| compound | symmetry | case | method | remark | result | observed |
|---|---|---|---|---|---|---|
| germylrubidium | P21/m | - | GAM | - | formation energy -0.11 eV atom⁻¹ | - |
| YRuIrSi2 | I-4m2 | Pd substituting for Ru, 11.1% Pd | TM | - | D(E) averaged from about 0.4 eV below to about 0.4 eV above EF 0.356 states/eV per atom | - |
| Ni2GeO4 | Fd-3m | Hf substituting for Ni, 1 in 8 | r²SCAN | - | lattice constant a 8.342 Å; mean dopant-site bond length (CN = 6) 2.096 Å; volumetric strain based on volume per atom 4.439 % | - |
| BaCuBi | P-6m2 | (11-20)-oriented surface, 6.9 Å film | HSE | - | VBM depth below vacuum 3.44 eV | - |
| BaLaNO | R3m | - | GGA-PBEsol | - | formation energy -1.94 eV atom⁻¹ | - |
| La3Fe2Sn7 | P2/m | - | PBEsol+DMFT | - | long-time d-shell moment in the paramagnet (maximum over sites) 0.698 Bohr magnetons; max. d-shell μ_inst 1.853 Bohr magnetons | - |
| titanium aluminide | R-3m | - | r²SCAN | - | calculated band gap 0.00 eV | TiAl (phase not stated): band gap = 0 eV (metallic, no gap) |
| PdCu5Zn6 | Cmmm | neutral Zn vacancy (next to 6 Cu, 2 Pd and 4 Zn), 36-atom cell, from the pure elements | r2SCAN+D3(BJ) | - | energy of formation 1.41 eV | - |
| MnCoPd3Ni3 | P4mm | vanadium replacing Mn, 1 in 4 | r²SCAN | doubtful | substitutional energy 0.38 eV | - |
| Ta2W3 | R-3m | (11-20)-oriented surface, 9.0 Å film | PET-OMat-S (machine-learned potential) | - | E_surf 2.91 J/m² | - |
| CaMnF6 | R-3 | Cu replacing Ca (CuCa), 1 in 4 | GGA-PBEsol | doubtful | total magnetization of the cell 11 Bohr magnetons; maximum spin magnetic moment on a single atom 2.484 Bohr magnetons | - |
| KZrF5 | Immm | - | GGA-PBEsol | - | bulk modulus K 28 GPa | - |